Calculated properties

TaSiC2 in Cm, (010) surface, 8.1 Å film / r2SCAN+SOC / vacuum work function: 4.01 eV